With r2SCAN+rVV10, we obtain for Sr2P2Se6 in R-3 an electron band mass of 1.30 m₀.

Calculations on Li3LuB2O6 in P2_1/c, monoclinic with DFT-r2SCAN yield a mean Li Bader volume of 3.2 Å³, a mean Lu Bader volume of 11.9 Å³, a mean B Bader volume of 1.5 Å³ and a mean O Bader volume of 16.2 Å³.

With DFT-r2SCAN, we obtain for PtPd2Sc5 in I4/mcm, tetragonal an EFG tensor eigenvalue Vzz for Pd of 13.7 ×10²¹ V/m², an asymmetry parameter η of the Pd EFG tensor of 0.28, a Pd NQCC (absolute value) of 218 MHz and a highest nuclear quadrupole resonance frequency of palladium of 64.5 MHz.

Calculations on V2NbBaO8 in C2/m, monoclinic with r2SCAN+U yield a m(Nb) of 0.20 μB and a m(V) of 0.28 μB.

Calculations on Rh3HfSc2 in P4/mmm, tetragonal with DFT-r2SCAN yield a lightness (L*) of 69, a color coordinate a* of 9, a b* coordinate in CIELAB colour space of 10 and a CIELAB chroma of 14.

Calculations on HgLi2SI2 in Cmc2_1, orthorhombic with r2SCAN+rVV10 shifted to the HSE06 gap yield a photon energy at which the direct absorption coefficient reaches 1 μm⁻¹ of 4.08 eV, a computed offset of the absorption onset above the band gap of 0.05 eV, a photon energy at which the direct absorption coefficient reaches 10 μm⁻¹ of 4.34 eV, an optical absorption coefficient for vertical transitions at a wavelength of 589 nm of 0.00 per μm and a limiting efficiency of a 0.5-micrometre-thick solar cell based on the direct absorption spectrum of 0.0 %.

With r2SCAN shifted to the HSE06 gap, we obtain for LiV3O12Te2 in P-1, triclinic a refractive index at 589 nm for light polarized at 22° to b of 2.28, a real part of the refractive index at 589 nm with the electric field 44° off the a axis of 2.35 and a refractive index at 589 nm at 29° to the c axis of 2.55.

With DFT-r2SCAN, we obtain for AuPd2Y8 in C2/m, monoclinic a mean Y Bader volume of 21.9 Å³, a mean Pd Bader volume of 39.4 Å³ and a mean Au Bader volume of 44.2 Å³.